Calculated properties

Crystal, Symmetry, System, Theory, Remark, Result
"gallium zinc oxide (amorphous, 1 Ga per 2 Zn)", -, "O atom (neighbours Zn at 1.89 Å (which has 3 O), Zn at 1.98 Å (4 O), Zn at 2.08 Å (4 O), Zn at 2.12 Å (4 O)), non-defective cell, melt-quench realization 4, spectrum broadened by 1 eV, photon energies calibrated using the experimental ZnO peak", LAK with a full core hole on r2SCAN geometries, such values missed their lab check; a learned potential made the glass, "O K-edge absorption onset at a cross section of 0.25 Mb 531.54 eV; centre of gravity of the oxygen K-edge X-ray absorption spectrum over 528–548 eV 538.63 eV; energy of the 1st of 3 peaks in the oxygen K-edge X-ray absorption spectrum 533.0 eV; energy position of oxygen K-edge XANES peak 2 of 3 540.9 eV; E_peak (O K-edge absorption, peak 3 of 3) 545.0 eV"
"gallium zinc oxide (amorphous, 1 Ga per 5 Zn)", -, "Zn atom (bonded to 5 O; 2.71 Å from the defect) at interstitial H (charge +1; as a hydroxyl; nearest metals Ga at 2.4 Å, Zn at 2.4 Å, Zn at 2.5 Å, Ga at 2.6 Å and Zn at 2.7 Å)", DFT (r2SCAN), such values missed their lab check; a learned potential made the glass, ⁶⁷Zn quadrupolar coupling constant C_Q -11.4 MHz; electric field gradient asymmetry parameter 0.30
BeTe, No. 216, "tensile axis ∥ [110], all other σij = 0", RPBE, -, σ_true at 1% tensile strain 0.95 GPa; σ_true at 2.5% tensile strain 2.26 GPa; σ_true at 5% tensile strain 4.22 GPa; σ_true at 7.5% tensile strain 5.86 GPa; σ_true at 10% tensile strain 7.24 GPa; σ_true at 12.5% tensile strain 8.34 GPa
gaseous thd, -, "name: the neutral radical of the 2,2,6,6-tetramethyl-3,5-heptanedionato ligand", binary-encounter-Bethe (BEB) theory on G0W0 levels//ωB97X-D3(BJ), not checked against measurements, electron-impact TICS at 70 eV 31.7 Å²; electron-impact TICS at 100 eV 31.2 Å²; electron-impact TICS at 200 eV 25.1 Å²; electron-impact TICS at 500 eV 14.9 Å²; electron-impact TICS at 1000 eV 9.03 Å²
gas-phase dissociative electron attachment e⁻ + AsMe2(NEt2) → AsMe(NEt2) + CH3⁻, -, -, r2SCAN-D4//ωB97X-D3(BJ), not checked against measurements, thermochemical threshold at 0 K 2.44 eV
α-cristobalite SiO2(101) surface with 4.9 single silanol groups per nm², -, "band of the skeletal bend at CH bonded to two C and Hf (the lower in wavenumber of 2 such; 4 modes per cell) at the reacting site after the step O-H* + HfCp2Me2 → O-Hf(C5H5)2Me* + CH4, supercell cross-section 1.6 nm²", DFT (PBEsol), not checked against measurements; the product may have lower forms, absolute IR intensity A per cell (E-field perpendicular to the surface) 0.7 km/mol
B substituting for the Ge atom at a dangling-bond site (three Ge back bonds) near the Al2O3/Ge(001) interface, -, "bottom interface Ge(001)/Al2O3, no. 2, 0.5 Å on the Ge side", DFT (r2SCAN), one site in one model; not checked against measurements, passivation reaction energy (negative if exothermic) exchanging atoms with α-rhombohedral B and Ge (Fermi level at mid-gap of Ge) 1.21 eV
(0001) surface of ruthenium with every fcc hollow occupied by one hydrogen atom, -, "C atom (in C8H21HfO4; bonded to 2 H, O and C; C-O 1.45 Å, C-C 1.51 Å) of reacted Hf(OEt)4 (turned into C8H21HfO4 (with H from the slab, on Ru)), at a coverage of 0.63/nm²", PBEsol ΔSCF on r2SCAN+rVV10 geometries, "its lab check passed, but had no case like this; other products may be lower", BE(C 1s) relative to the Fermi edge with single-line experimental calibration 286.42 eV
cyclo[CH(SiH)CHCHCHCH] adsorbed on the mixed Mo/Si termination of tetragonal-phase MoSi2(110), -, -, rev-vdW-DF2, -, longest C–C bond in the adsorbed species 1.54 angstrom
"indium zinc oxide (amorphous, 2 In per 1 Zn)", -, "O atom (of a hydroxyl; neighbours Zn at 2.00 Å (which has 4 O), Zn at 2.08 Å (5 O), In at 2.30 Å (6 O); H at 0.976 Å; 0.98 Å from the defect) at interstitial H (charge -1; as a hydroxyl; nearest metals Zn at 2.4 Å, Zn at 2.5 Å, In at 2.7 Å, In at 2.8 Å and In at 3.0 Å)", LAK on r2SCAN geometries, "such values missed their lab check; a learned potential made the glass; metals trap two of the electrons, and in HSE06 such forms are almost never as stable as charge +1; includes a lasting rearrangement of the glass", electric quadrupole coupling constant C_Q of the O-17 nucleus -6.22 MHz; electric field gradient asymmetry parameter 0.40
MgO, No. 225, "Ni(Mg), lowest-energy structure taken separately for each charge", hybrid DFT (HSE06), the supercell may bias an open shell's anisotropy; not checked against measurements, "rate of change of formation energy with (001) in-plane biaxial tensile strain at charge 0 8 meV/%; strain derivative of the defect formation energy under uniaxial tension along [110], charge state 0 4 meV/%"
reaction Rh(C2H4)2(Cp)* → Rh(C2H4)(Cp)* + C2H4* on Rh(111) precovered with 12.7 H per nm², -, cell cross-section 1.57 nm^2, r2SCAN+rVV10//rev-vdW-DF2, "the same calculation in rev-vdW-DF2 missed its lab check on clean surfaces' barriers; any barrier to entering the layer is left out; only an estimate, as no saddle converged; the slab's lower magnetic state isn't used", "apparent activation barrier, referenced to the gas-phase reactant -0.07 eV"
Zn(C2H5)2F(a) + WOF3(a) → WO(C2H5)F3(a) + Zn(C2H5)F(a) on a W(110) surface, -, -, harmonic transition-state theory on r2SCAN+rVV10//rev-vdW-DF2, "the same calculation in rev-vdW-DF2 missed its lab check on barriers; an adsorbate has partly split; the path's real top is probably higher; only an estimate, as no saddle converged", "log10 of the site-normalized forward rate constant in s⁻¹ at unit coverages, 200 °C 2.0; log10 of the site-normalized forward rate constant in s⁻¹ at unit coverages, 300 °C 3.9; log10 of the site-normalized forward rate constant in s⁻¹ at unit coverages, 400 °C 5.1; log10 of the backward rate constant in site⁻¹ s⁻¹ at 300 °C and unit coverages 5.3"
"CH on δ-Ni2Si(100) in the b < a < c setting, Ni-terminated, precovered with Si (13.4 nm⁻²)", -, cell cross-section 1.05 nm^2, optB88-vdW//rev-vdW-DF2, the same calculation in rev-vdW-DF2 missed its lab check on clean surfaces, formation energy relative to CH4(g) and H2(g) 0.72 eV; ΔΔE_ads vs. clean surface (positive = weaker binding) -0.84 eV
t-ZrO2, -, Ce(Zr), hybrid DFT (HSE06), a further charge may be stable; not checked against measurements, max. stable charge state q 0.00 e
RhAl, No. 221, "Cd impurity, element-rich limits at μi = μi(pure element) or where a vacancy formation energy reaches zero, other compounds neglected", DFT (r2SCAN), this method missed its lab check; may not be converged with the cell's size; this route is in doubt, "Q (V_Rh mechanism, equilibrium, Rh-rich, from the most stable site) 8.89 eV; equilibrium Ea for Rh-vacancy-assisted diffusion from the ground-state site, Al-rich 3.54 eV"
ligand redistribution NbBr5(g) + SiCl4(g) → NbBr4Cl(g) + SiBrCl3(g), -, -, ωB97M-V//ωB97X-D3(BJ), -, Eckart tunneling correction factor for the highest transition state at 100 °C 1; Eckart tunneling correction factor for the highest transition state at 200 °C 1; Eckart tunneling correction factor for the highest transition state at 300 °C 1; Eckart tunneling correction factor for the highest transition state at 400 °C 1
Al, Fm-3m, "randomly placed Zn atoms on Al sites, 25.0 per 100 lattice sites, atoms at rest, averaged over directions", r2SCAN + Kubo-Greenwood on PBEsol geometries, -, ρ0 3.9 μΩ-cm; specific residual resistivity of the defects ρ0/c 0.16 μΩ cm per % of sites
amorphous SiO2 layer between (001)-oriented TiN electrodes with an additional 1.7 oxygen atoms per square nanometre, -, O atom (bonded to 1 Si at 1.61 Å and 1 Ti at 1.89 Å with an angle of 116°; 4.2 Å from the defect's centre; 1.9 Å into the amorphous SiO2 from the electrode's outer plane) at La on Si's site (2.9 Å into the amorphous SiO2 from the electrode's outer plane) in a stack, PBEsol ΔSCF on r2SCAN geometries, atoms' shifts narrowly missed their lab check; one small model of the interface; atoms move off their sites; the shift's zero is unsure by a few tenths of an eV, O 1s XPS chemical shift from the mean binding energy 3–5.5 Å from the metal electrode in defect-free amorphous SiO2 -2.45 eV; initial-state O 1s binding-energy shift with respect to the mean peak position 3–5.5 Å from the metal in amorphous SiO2 without the defect -1.10 eV; final-state (screening) contribution to the O 1s binding-energy shift with respect to the mean peak position 3–5.5 Å from the metal in amorphous SiO2 without the defect -1.35 eV
wurtzite AlN, P63mc, "Sb on N's site, charge +3, spin 3/2, about C3v symmetry, nucleus: Al with 4 N at 1.87 to 1.98 Å, 1 Sb at 2.54 Å and 3 Al at 2.55 Å, 2.54 Å from the atom with the most spin", DD-PBE0 on HSE06 geometries, the ground state is unsure; the isotropic part lacks core polarization, isotropic hyperfine parameter a for ²⁷Al -13.9 MHz; axial part b of the aluminum-27 hyperfine interaction (A∥ = A_iso + 2b) 1.16 MHz
gaseous SiFBrI2, -, name: bromofluorodiiodosilane, binary-encounter-Bethe (BEB) theory on G0W0 levels//ωB97X-D3(BJ), not checked against measurements, Maxwellian electron-impact ionization rate coefficient at Te = 2 eV 6.5e-16 m³/s; Maxwellian electron-impact ionization rate coefficient at Te = 3 eV 5.2e-15 m³/s; Maxwellian electron-impact ionization rate coefficient at Te = 5 eV 3.2e-14 m³/s; Maxwellian electron-impact ionization rate coefficient at Te = 10 eV 1.5e-13 m³/s
amorphous phase of In-Ga-Zn-O with 5:1:6 cation stoichiometry, -, "O vacancy holding one H (charge 0; as H on metal; the missing O was bonded to 1 In, 1 Ga and 1 Zn; nearest metals Zn at 1.7 Å, Ga at 1.8 Å, In at 2.3 Å, Zn at 3.4 Å and Zn at 3.5 Å)", hybrid DFT (HSE06), not checked against measurements; a learned potential made the glass; it may ionize in a larger cell, energy of charge state q minus the mean energy of states q−1 and q+1 (q is never stable when positive) 0.83 eV
amorphous phase of In-Ga-Zn-O with 2:3:1 cation stoichiometry, -, "O atom (bonded to 2 Ga; 3.48 Å from the defect) at interstitial H (charge -1; as a hydroxyl; nearest metals Ga at 2.4 Å, Ga at 2.8 Å, Zn at 2.8 Å, In at 2.9 Å and In at 3.1 Å)", LAK on r2SCAN geometries, "such values missed their lab check; a learned potential made the glass; it may ionize in a larger cell; metals trap two of the electrons, and in HSE06 such forms are almost never as stable as charge +1; includes a lasting rearrangement of the glass; the sign means little, as η is near 1", electric quadrupole coupling constant C_Q of the O-17 nucleus 4.18 MHz
clean Pt(111), -, "C atom (in CH3; bonded to 3 H, and to Pt of the surface; one of 2 alike) of reacted InMe3 (split into CH3In (on Pt) and 2 × CH3 (on Pt)), at a coverage of 0.94/nm²", PBEsol ΔSCF on r2SCAN+rVV10 geometries, "its lab check passed, but had no case like this; other products may be lower", BE(C 1s) relative to the Fermi edge with single-line experimental calibration 283.08 eV